Crystal, Symmetry, System, Functional, Remark, Result
Cu5Sn, F-43m, -, HSE06, -, average DOS within approximately ±0.4 eV of the Fermi level 0.322 states/eV per atom
Mg2Cd3Se2Te3, "Cm, no. 8", "neutral V_Mg center (next to 3 Se and 1 Te), supercell of 30 atoms", HSE06, -, calculated largest Eg near the Fermi energy 2.006 eV; calculated energy of the lowest unoccupied state relative to the highest occupied state 0.000 eV
MnGeCl4, "C2/m, no. 12", "free-standing 2D crystal, number of layers: 1", PBEsol+DMFT, -, max. long-lived d moment (PM state) 4.871 μB; max. d-shell μ_inst 4.884 μB
iridium palladium nickel silicide (IrPdNi2Si2), "P4mm, no. 99", "neutral Pd_Ir center, supercell of 24 atoms", HSE06, -, average DOS within approximately ±0.4 eV of the Fermi level 0.210 states/eV per atom
ordered Mg0.25Cd0.75Te, "Pm-3m, no. 221", -, r²SCAN, -, mean atomic volume 27.8 Å³/atom
lanthanum platinum arsenide (La2PtAs2), "P63/mmc, no. 194", "(10-10) face, thickness t = 15.0 Å", GAM, doubtful: it includes the strain energy of another functional's geometry, specific surface energy 0.90 J/m2
Sc2H2ClBr3, P3m1, "Te substituting for Br (site 3 of 3), 1 in 12", rVV10, -, substitution energy 2.76 eV
niobium boride (NbB2), "P-3m1, no. 164", "Bi_Nb center, 1 out of 18", HSE06, -, average DOS within approximately ±0.4 eV of the Fermi level 0.285 states/eV per atom
palladium copper arsenide (Pd6CuAs), "I4/mmm, no. 139", -, r²SCAN, -, lattice parameter a 4.101 Å; c-axis length 13.79 Å; theoretical density 11.13 g/cm3; average nearest-neighbour interatomic distance 2.625 Å; separation of the closest pair of atoms 2.573 Å
Y-Sc compound YSc2, "P-3m1, no. 164", "Hf_Y center, 1 out of 9", r²SCAN, -, substitution energy 0.16 eV
Hf-Ta-Ni compound Hf3TaNi2, "Fmm2, no. 42", "(110) face, thickness t = 6.6 Å", r²SCAN+rVV10, -, average DOS within approximately ±0.2 eV of the Fermi level 1.009 states/eV per atom
strontium cobalt boride (SrCo3B2), "P6/mmm, no. 191", "neutral V_Co center, 36-site supercell, all Δμ = 0 relative to the elemental phases", MACE-MPA-0 (machine-learned potential), -, energy of formation 1.89 eV
yttrium lutetium tantalum oxide (YLuTa2O8), "C2, no. 5", "neutral V_O center (site 4 of 4), 24-site supercell, all Δμ = 0 relative to the elemental phases", PBEsol, -, energy of formation 6.47 eV
Ag6Al, -, "(101) film, about 9 Å thick ({771} on the underlying cubic axes), with Zn for the outermost Ag", HSE06, -, average DOS within approximately ±0.2 eV of the Fermi level 0.266 states/eV per atom
ordered Cd0.25Zn0.75Se, "Amm2, no. 38", "Te_Se center (next to 2 Cd and 2 Zn), 1 out of 16", r²SCAN, -, substitution energy 0.83 eV
sodium iron hydride (NaFeH3), "P63/mmc, no. 194", "Cr_Fe center, 1 out of 6", PBEsol, -, substitution energy 0.16 eV
Co-Ag-Cu compound Co3AgCu3, "R3m, no. 160", "(11-20) face, thickness t = 5.1 Å", PET-OMat-S (machine-learned potential), -, specific surface energy 1.59 J/m2
vanadium tungsten silicide (V2WSi2), -, "(100)-cut slab, around 10 Å in thickness, indices relative to the ordered structure's axes, outermost V exchanged for Ta", HSE06, -, workfunction 4.40 eV
Mg14NbCu, P-6m2, "neutral Mg vacancy (next to 2 Cu and 10 Mg), 48-atom cell, from the pure elements", rev-vdW-DF2, doubtful: it includes the strain energy of another functional's geometry, energy of formation 0.57 eV
Ti-Nb-Mo compound Ti2Nb5Mo, "I4/mmm, no. 139", "W_Nb center (14-fold site), 1 out of 20", r²SCAN, -, average DOS within approximately ±0.4 eV of the Fermi level 1.355 states/eV per atom
Ti-W compound TiW4, "I4/m, no. 87", "(110) face, thickness t = 5.0 Å", MS-PBEl, -, average DOS within approximately ±0.2 eV of the Fermi level 0.918 states/eV per atom
Zr-Au-Sn compound Zr6AuSn, "Pm-3, no. 200", -, vdW-DF-cx, -, average DOS within approximately ±0.4 eV of the Fermi level 0.882 states/eV per atom
calcium iridium platinum silicide (CaIrPtSi2), "P4/nmm, no. 129", "(100) face, thickness t = 6.1 Å", optB86b-vdW, doubtful: it includes the strain energy of another functional's geometry, specific surface energy 1.69 J/m2
GaAl2N2As, "P3m1, no. 156", "Zn_Al center (site 3 of 4), 1 out of 16", r²SCAN+D4, doubtful, substitution energy 0.82 eV